Computed values

Q: What does r2SCAN meta-GGA give for CeIrSn [P-62m]?
A: The ΔE_f is -0.91 eV/atom.

Task: estimate the r2SCAN meta-GGA result for AlCrV6 [Amm2].
Answer: modulus of the aluminum nuclear quadrupole coupling e²Qq/h 1.63 MHz and highest NQR transition frequency for Al 0.437 MHz

Q: What does r2SCAN meta-GGA give for Cu2SnS3 [Cc]?
A: The second-order elastic constant C44 is 24.4 GPa, the second-order elastic constant C55 is 25.6 GPa, the second-order elastic constant C66 is 34.9 GPa, the second-order elastic constant C15 is 11.8 GPa, the second-order elastic constant C25 is -11.1 GPa and the second-order elastic constant C35 is -0.4 GPa.

Task: estimate the r2SCAN meta-GGA result for Ca6Ga5Mg [Cmmm].
Answer: interband imaginary permittivity ε″ at 3 eV 8.1 and interband imaginary permittivity ε″ at 5 eV 4.2

Q: What does r2SCAN+rVV10 give for Br6MgPmRb [P-31c]?
A: The E(VB) − E(VB−1) is 0.00 eV.

Q: What does r2SCAN meta-GGA give for Ge2LaNbTa [I-4m2]?
A: The ⟨q_Bader⟩(La) is 1.49 e, the ⟨q_Bader⟩(Ta) is 0.52 e, the ⟨q_Bader⟩(Nb) is 0.55 e and the ⟨q_Bader⟩(Ge) is -1.28 e.

Q: What does r2SCAN meta-GGA give for Al9Ni3Sc2 [C2/c]?
A: The spontaneous magnetization is 0.037 T and the spin polarization of the density of states at the Fermi level is 26 %.

Task: estimate the r2SCAN+rVV10 result for C10H18O4S2 [P21/c].
Answer: closest C–H contact distance 1.09 Å, nearest-neighbour spacing d(C–C) 1.21 Å and closest O–S contact distance 1.44 Å

Task: estimate the r2SCAN meta-GGA result for Ag5CaLa4 [P4/mmm].
Answer: unscreened Drude plasma frequency ħω_p 4.26 eV, smallest principal Drude plasma energy ħω_p 3.56 eV, lowest plasmon energy 10.56 eV, −ε_1/ε_2 at 633 nm 0.35, solar absorptance at zero transmittance 40 % and VLT (10 nm film) 38 %

Q: What does r2SCAN meta-GGA give for Co2VZn [P4/mmm]?
A: The σ_abs/V for a small spherical nanoparticle in water at λ = 400–700 nm is 8.4 μm²/μm³ and the σ_abs/V for a small spherical nanoparticle in water at λ = 700–1350 nm is 3.7 μm²/μm³.

Q: What does r2SCAN meta-GGA give for PtY2Zn2 [C2/m]?
A: The bulk resistivity times mean free path along the axis where the product is largest is 27.6 ×10⁻¹⁶ Ω m².

Q: What does HSE06 hybrid DFT give for Ce2MnS6Sc [R3]?
A: The computed bandgap energy is 1.37 eV.